Computed values

InPd<sub>2</sub>Sr (#166), V<sub>Pd</sub><sup>0</sup> defect, 32-atom supercell, referenced to the pure elements by PET-MAD-S 1.6 (machine-learned potential) -> ΔE<sub>f</sub> 0.99 eV
CHf<sub>2</sub>N (#160), V<sub>N</sub><sup>0</sup> defect, 28-atom supercell, referenced to the pure elements by vdW-DF3-opt1 (remark: doubtful: it includes the strain energy of another functional's geometry) -> ΔE<sub>f</sub> 4.63 eV
kieserite-type H<sub>2</sub>MnO<sub>5</sub>Se, V<sub>H</sub><sup>0</sup> defect, 36-atom supercell, referenced to the pure elements by GGA-PBEsol (remark: not the ground state) -> ΔE<sub>f</sub> 0.96 eV
Ag<sub>2</sub>PdSc<sub>3</sub> (#123), V<sub>Pd</sub><sup>0</sup> defect, 24-atom supercell, referenced to the pure elements by optB88-vdW (remark: doubtful: it includes the strain energy of another functional's geometry) -> ΔE<sub>f</sub> 2.54 eV
CuGe<sub>2</sub>P<sub>3</sub> (#9), Ge<sub>P</sub><sup>0</sup> defect (site 2 of 3), 36-atom supercell, referenced to the pure elements by HSE06 (remark: doubtful: it includes the strain energy of another functional's geometry) -> ΔE<sub>f</sub> 0.99 eV
InTe (#12), Te<sub>In</sub><sup>0</sup> defect (site 3 of 3), supercell size: 36 atoms, chemical potential limit: In-rich by optB88-vdW (remark: doubtful: it includes the strain energy of another functional's geometry) -> ΔE<sub>f</sub> 2.17 eV
Zr2Ta4C5Si (Pm), neutral N interstitial, 24-atom cell, from the pure elements by OFR2 (remark: doubtful: it includes the strain energy of another functional's geometry) -> ΔE<sub>f</sub> 0.07 eV
ordered W<sub>0.5</sub>Mo<sub>0.5</sub>Rh (#25), V<sub>Rh</sub><sup>0</sup> defect (site 2 of 2), 32-atom supercell, referenced to the pure elements by r2SCAN+SOC (remark: doubtful: it includes the strain energy of another functional's geometry) -> ΔE<sub>f</sub> 3.38 eV
AgAu<sub>2</sub>Cu<sub>2</sub>Pd<sub>2</sub> (#12), V<sub>Au</sub><sup>0</sup> defect, 28-atom supercell, referenced to the pure elements by r²SCAN -> ΔE<sub>f</sub> 1.29 eV
Cu<sub>2</sub>HgSe<sub>4</sub>Si (#121), V<sub>Hg</sub><sup>0</sup> defect, 32-atom supercell, referenced to the pure elements by PET-OMAD-S (machine-learned potential) -> ΔE<sub>f</sub> 0.76 eV
Ir<sub>2</sub>Mg<sub>3</sub>Y<sub>3</sub>Zn (#157), V<sub>Y</sub><sup>0</sup> defect, 27-atom supercell, referenced to the pure elements by MS-PBEl (remark: doubtful: it includes the strain energy of another functional's geometry) -> ΔE<sub>f</sub> 1.62 eV
B<sub>3</sub>NbSc (#63), V<sub>Nb</sub><sup>0</sup> defect, 50-atom supercell, referenced to the pure elements by r²SCAN -> ΔE<sub>f</sub> 5.27 eV
Sc4H11F (Cm), neutral O interstitial, 32-atom cell, from the pure elements by LDA (remark: doubtful: it includes the strain energy of another functional's geometry) -> ΔE<sub>f</sub> -3.94 eV
GeIn<sub>4</sub>La<sub>3</sub> (#140), V<sub>Ge</sub><sup>0</sup> defect, 32-atom supercell, referenced to the pure elements by optPBE-vdW (remark: doubtful: it includes the strain energy of another functional's geometry) -> ΔE<sub>f</sub> 1.37 eV
Na<sub>10</sub>Sn<sub>12</sub>Sr (#217), Na<sub>Sn</sub><sup>0</sup> defect, 46-atom supercell, referenced to the pure elements by HSE06 (remark: doubtful: it includes the strain energy of another functional's geometry) -> ΔE<sub>f</sub> 1.05 eV
MoNb<sub>2</sub>S<sub>8</sub>Ta (#25), Nb<sub>i</sub><sup>0</sup> defect, 24-atom supercell, referenced to the pure elements by rVV10 -> ΔE<sub>f</sub> -1.95 eV
RbHS (Cmcm), neutral H interstitial, 24-atom cell, from the pure elements by GGA-PBEsol -> ΔE<sub>f</sub> 1.68 eV
AlIn<sub>2</sub>N<sub>3</sub> (#186), V<sub>Al</sub><sup>0</sup> defect, 48-atom supercell, referenced to the pure elements by r²SCAN -> ΔE<sub>f</sub> 8.01 eV
CaLa<sub>2</sub>Zn (#71), La<sub>Zn</sub><sup>0</sup> defect, 36-atom supercell, referenced to the pure elements by r²SCAN -> ΔE<sub>f</sub> 1.22 eV
WMoGeSi3 (P4/mmm), neutral Ge vacancy, 48-atom cell, from the pure elements by PET-OMat-S (machine-learned potential) -> ΔE<sub>f</sub> 1.62 eV
Ba<sub>2</sub>Pd<sub>4</sub>ScSn<sub>3</sub> (#115), Pd<sub>Sn</sub><sup>0</sup> defect (5-fold site), 30-atom supercell, referenced to the pure elements by PET-OMat-S (machine-learned potential) -> ΔE<sub>f</sub> 1.00 eV
InLa<sub>2</sub>NSr (#123), V<sub>Sr</sub><sup>0</sup> defect, 30-atom supercell, referenced to the pure elements by optB88-vdW (remark: doubtful: it includes the strain energy of another functional's geometry) -> ΔE<sub>f</sub> 2.38 eV
AlN<sub>6</sub>Sc<sub>2</sub>Y<sub>3</sub> (#12), Sc<sub>Y</sub><sup>0</sup> defect (site 2 of 2), 36-atom supercell, referenced to the pure elements by GGA-PBEsol -> ΔE<sub>f</sub> -0.51 eV
ordered Hf<sub>0.5</sub>Ti<sub>2.5</sub>VN<sub>2</sub> (#6), N<sub>i</sub><sup>0</sup> defect, 36-atom supercell, referenced to the pure elements by GGA-PBEsol -> ΔE<sub>f</sub> -2.80 eV
La<sub>3</sub>Sb<sub>5</sub>Zr (#193), V<sub>Sb</sub><sup>0</sup> defect (8-fold site), 36-atom supercell, referenced to the pure elements by HSE06 (remark: doubtful: it includes the strain energy of another functional's geometry) -> ΔE<sub>f</sub> 1.48 eV
CrN<sub>4</sub>Ti<sub>2</sub>Zr (#123), V<sub>Zr</sub><sup>0</sup> defect, 32-atom supercell, referenced to the pure elements by HSE06 (remark: doubtful: it includes the strain energy of another functional's geometry) -> ΔE<sub>f</sub> 4.18 eV
Nb<sub>2</sub>RuSi<sub>2</sub> (#12), H<sub>i</sub><sup>0</sup> defect, 30-atom supercell, referenced to the pure elements by PET-OMat-S+D3(BJ) (machine-learned potential) -> ΔE<sub>f</sub> -0.45 eV
In8PAs6Sb (Fmm2), neutral Li interstitial, 32-atom cell, from the pure elements by PET-MAD-S 1.6 (machine-learned potential) -> ΔE<sub>f</sub> -0.97 eV
Mo<sub>3</sub>Si<sub>4</sub>Zr<sub>2</sub> (#14), Ar<sub>i</sub><sup>0</sup> defect, 36-atom supercell, referenced to the pure elements by PET-MAD-S 1.6 (machine-learned potential) -> ΔE<sub>f</sub> 9.87 eV
Ag<sub>3</sub>CuI<sub>4</sub> (#121), V<sub>Ag</sub><sup>0</sup> defect (site 2 of 2), 32-atom supercell, referenced to the pure elements by HSE06 (remark: doubtful: it includes the strain energy of another functional's geometry) -> ΔE<sub>f</sub> 1.21 eV
ordered SrS<sub>0.2</sub>Se<sub>0.8</sub> (#139), V<sub>Se</sub><sup>0</sup> defect (site 1 of 2), 30-atom supercell, referenced to the pure elements by GGA-PBEsol -> ΔE<sub>f</sub> 4.58 eV
Co<sub>2</sub>Fe<sub>9</sub>Pt (#123), V<sub>Fe</sub><sup>0</sup> defect (next to 4 Co and 10 Fe), 24-atom supercell, referenced to the pure elements by GGA-PBEsol -> ΔE<sub>f</sub> 2.42 eV